Simulation summary

| Crystal | Symmetry | Case | Method | Remark | Specific surface energy [J m⁻²] |
|---|---|---|---|---|---|
| UWC2 | Pnma, no. 62 | (001) face, 16.5 Å thick | r2SCAN | - | 3.15 |
| Pd5Au4Ag2 | P-1 | (010) surface, 14.5 Å film | PBEsol | - | 1.59 |
| CaHf2Ir2 | I4/mmm, no. 139 | (100) face, 4.4 Å thick | PET-OMat-S (machine-learned potential) | - | 1.25 |
| ordered Cd0.8Zn0.2Se0.2Te0.8 | R3m, no. 160 | (11-20) face, 4.5 Å thick | PBEsol | - | 0.23 |
| Sr2Zn3O5 | Immm, no. 71 | (010) face, 6.3 Å thick | vdW-DF3-opt1 | doubtful: it includes the strain energy of another functional's geometry | 0.92 |
| NbVO5 | P21/m, no. 11 | (010) face, 3.7 Å thick | MACE-MPA-0 (machine-learned potential) | - | 0.47 |
| Zr2PtPdGa2 | P-6m2, no. 187 | (11-20) face, 11.2 Å thick | LDA | doubtful: it includes the strain energy of another functional's geometry | 2.09 |
| Nb8Au | I4/mmm | (110) surface, 6.8 Å film | r2SCAN | - | 2.67 |
| Fe5Ni6Ge | Immm, no. 71 | (001) face, 15.7 Å thick | HSE06 | doubtful: it includes the strain energy of another functional's geometry | 2.25 |
| In2Ga3PSb4 | R3m | (11-20) surface, 4.3 Å film | PBEsol | - | 0.36 |
| Ba5Mg4In4 | C2/m, no. 12 | (101) face, 9.4 Å thick | HSE06 | doubtful: it includes the strain energy of another functional's geometry | 0.42 |
| TiTaW2 | F-43m, no. 216 | (110) face, 11.2 Å thick | PBEsol | - | 2.79 |